Simulation summary

## Co4AgTi5 (space group P4/mmm, No. 123)
PET-OMat-S (machine-learned potential) results
ΔE_f: -0.30 eV/atom

## Mn4SnSb3 (space group P-6m2, No. 187), all spins aligned parallel
r2SCAN results
largest local spin magnetic moment μ_spin: 3.877 Bohr magnetons

## HfZrCu2Ga2 (space group P-6m2, No. 187), +1% uniaxial deformation along [0001]
r2SCAN results
avg. transverse strain ε_T: -0.297 %

## LaMnAl (space group Imma, No. 74)
MACE-MPA-0 (machine-learned potential) results
mean atomic volume: 20.9 Å³ per atom